When ReTeSe (space group F-43m) is calculated with r2SCAN+rVV10, the formation energy from the elements is -0.31 eV per atom.
We ran r²SCAN on CsTaO3 (space group P4mm) and found that its formation energy from the elements is -2.80 eV per atom.
We ran r2SCAN+rVV10 on LiInAlGeSb (space group R3m, rhombohedral) and found that its formation energy from the elements is -0.27 eV per atom.
We ran r²SCAN on Li6Pd5As (space group C2/m, monoclinic) and found that its formation energy from the elements is -0.50 eV per atom.